Computed values

Crystal & Symmetry & Theory & Remark & Electron effective mass m* [m_0] \\
\hline
SrC2N2Te2 & C2/c & GGA-PBEsol & doubtful & 1.40 \\